Compound, System, Method, Remark, Result
"hydroxylated monoclinic ZrO2(-111), with 4.5 bridging OH per nm²", "N atom (bonded to 2 C and Ti; one of 2 alike) of intact adsorbed Ti(NMe2)4, coverage 0.75 per nm²", r2SCAN ΔSCF on r2SCAN+rVV10 geometries, "its lab check passed, but had no case like this; a bond of the surface opens", "core-level N 1s binding energy (from the vacuum level of the adsorbate-free surface, calibrated to one measured line) 402.47 eV"
hydroxyl-terminated wurtzite ZnO(0001) with bridging OH at a surface density of 5.6 nm⁻², "N atom (in NH2; bonded to 2 H, and to 2 Zn of the surface) of the adsorbed product of the step OH* + NH3 → NH2* + H2O, coverage 0.92 × 10¹⁴ cm⁻²", HSE06 ΔSCF on r2SCAN+rVV10 geometries, the slab has an unscreened polarization field; the slab's own field lowers the top's lines by roughly 0.2 eV against the substrate's; the product may have lower forms, "core-level N 1s binding energy (from the vacuum level of the adsorbate-free surface, calibrated to one measured line) 401.28 eV"
clean (100)-oriented TiN surface, "N atom (bonded to 2 C and Si, and to Ti of the surface) of intact adsorbed SiH3(NMe2), coverage 0.86 × 10¹⁴ cm⁻²", r2SCAN ΔSCF on r2SCAN+rVV10 geometries, "its lab check passed, but had no case like this; the hole is probably overscreened in this small cell", "core-level N 1s binding energy (from the Fermi level, calibrated to one measured line) 399.85 eV; core-level N 1s binding-energy shift (relative to the substrate's own line) 2.63 eV; final-state (screening) part of the N 1s shift (relative to the substrate's own line) 1.40 eV"
monoclinic HfO₂(010) slab contacted on both sides by TiN(001), N atom (bonded to 5 Ti at 2.04 to 2.08 Å; 2.2 Å from the defect's centre; 4.2 Å into the electrode from the electrode's other outer plane) at a Ti vacancy (4.2 Å into the electrode from the electrode's outer plane) in a stack, PBEsol ΔSCF on r2SCAN geometries, "atoms' shifts narrowly missed their lab check; one small model of the interface; the stack has a lower, rebuilt form", "core-level N 1s binding energy (from the Fermi level, calibrated to one measured line) 396.77 eV; core-level N 1s binding-energy shift (relative to the mean line inside the electrode without the defect) -0.49 eV; initial-state part of the N 1s shift (relative to the mean line inside the electrode without the defect) -0.47 eV; final-state (screening) part of the N 1s shift (relative to the mean line inside the electrode without the defect) -0.02 eV"
clean (110)-oriented GaAs surface, "N atom (bonded to 2 C and Ti; one of 2 alike) of intact adsorbed Ti(NMe2)4, coverage 0.74 × 10¹⁴ cm⁻²", HSE06 ΔSCF on r2SCAN+rVV10 geometries, "its lab check passed, but had no case like this", "core-level N 1s binding energy (from the vacuum level of the adsorbate-free surface, calibrated to one measured line) 403.35 eV"
clean Ir(111) surface, "N atom (in C2H6N; bonded to 2 C, and to 2 Ir of the surface) of the adsorbed product of the step Ti(NMe2)4 → Ti(NMe2)3* + NMe2*, coverage 0.98 × 10¹⁴ cm⁻²", RPBE ΔSCF on r2SCAN+rVV10 geometries, "its lab check passed, but had no case like this; the product may have lower forms", "core-level N 1s binding energy (from the Fermi level, calibrated to one measured line) 398.72 eV"
clean β-Si₃N₄(0001) surface, "N atom (bonded to C and W, and to Si of the surface) of intact adsorbed W(NtBu)2(NMe2)2, coverage 0.67 × 10¹⁴ cm⁻²", HSE06 ΔSCF on r2SCAN+rVV10 geometries, "its lab check passed, but had no case like this; the surface is metastable, as it has a lower form; partly dissociated, with a bond stretched by over 18%; less sure, as electrons probably drifted into a level that the hole pulls down", "core-level N 1s binding energy (from the vacuum level of the adsorbate-free surface, calibrated to one measured line) 402.85 eV; core-level N 1s binding-energy shift (relative to the substrate's own line) 0.19 eV"
amorphous Al2O3 with 7.2 OH per nm², "N atom (bonded to 2 C and Zr, and to Al of the surface) of intact adsorbed Zr(NEtMe)4, coverage 0.45 per nm²", HSE06 ΔSCF on r2SCAN+rVV10 geometries, "its lab check passed, but had no case like this; one small patch, and a learned potential made the glass; the surface is metastable, as it has a lower form; at best metastable, as a reacted form is lower; a bond of the surface opens", "core-level N 1s binding energy (from the vacuum level of the adsorbate-free surface, calibrated to one measured line) 403.46 eV"